DFT results

W4NiGaC2 in P-6m2 by HSE12s => computed E_gap 0.00 eV
Rb3WO3F3 in R3, cell parameters taken from K3WO3F3 by MGGAC => computed E_gap 5.39 eV
BeTe in F-43m by PBEsol => computed E_gap 1.83 eV; vs experiment: band gap 2.8 eV (indirect)
Mo2O3 in R-3c by HSE06 => computed E_gap 0.00 eV